Computed values

compound & space group & system & functional & remark & net spin moment [μ_B/atom] & lab value \\
\hline
α-Sr2VO4 & I4/mmm & (001) surface, 6.4 Å film & GGA-PBEsol & - & 0.11 & - \\
Fe2B & I4/mcm & - & revPBE & - & 1.09 & saturation moment per atom 1.28 μB (Al2Cu type, bulk magnetic measurements) \\
Fe2Ni3 & C2/m & (100) surface, 3.6 Å film & GGA-PBE & - & 1.57 & - \\
K2NiO2 & I4/mmm, #139 & - & r²SCAN & - & 0.40 & - \\
Ni3Fe(100) surface & Pmmn, #59 & 6.1 Å film & GGA-PBE & - & 1.23 & - \\
ZnAlCrS4 & Imma & - & GGA-PBE & - & 0.43 & - \\
C1b NiMnSb(110) surface & - & 4.2 Å film & GGA-PBE & - & 1.34 & - \\
tolbachite (copper(II) chloride) & - & freestanding sheet, 3 layers & PBE0 & - & 0.33 & - \\
tetragonal FeTe & P4/nmm & - & optB88-vdW & - & 1.03 & - \\
FeNiB & - & (010) film, about 8 Å thick ({100} on the underlying tetragonal axes), with Mn for the outermost Fe & GGA-PBEsol & - & 0.91 & - \\
Fe2Ni(110) surface & Cmme, #67 & 4.6 Å film & r²SCAN & - & 2.19 & - \\
TiVO4(100) surface & I-4m2, #119 & 3.8 Å film & GGA-PBE & - & 0.15 & - \\
RhCo(001) surface & C2/m, #12 & 3.9 Å film & r²SCAN & - & 1.57 & - \\
Ni (nickel) & - & thin (0001)-oriented layer, about 10 Å thick, with Cu for the outermost Ni & LDA & - & 0.29 & - \\
CoAg2Cu(110) surface & P4mm, #99 & 7.7 Å film & GGA-PBE & - & 0.41 & - \\
CoCu(11-20) surface & P-6m2, #187 & 3.7 Å film & r²SCAN & - & 0.94 & - \\
Co3Ir6Ag2Cu & Pm, #6 & - & GGA-PBE & - & 0.42 & - \\
hexagonal manganese telluride & - & - & HSE & not the ground state & 2.46 & - \\
EuCo2Si2(101) surface & I4/mmm, #139 & 10.9 Å film & GGA-PBE & - & 1.37 & - \\
MnBiSbTe4 & R3m, #160 & - & HSE03 & - & 0.71 & - \\
BaSrSbVO6 & Pm, #6 & - & GGA-PBEsol & - & 0.07 & - \\
CoCl2 & P-3m1 & sheet, 2 layers & LDA (VWN)+U & - & 1.00 & - \\
ScSe (scandium monoselenide) & - & thin (001)-oriented layer, about 8 Å thick, with Mn for the outermost Sc & GGA-PBEsol & - & 1.51 & - \\
Pd2Co3 & C2/m & - & GGA-PBE & - & 1.20 & - \\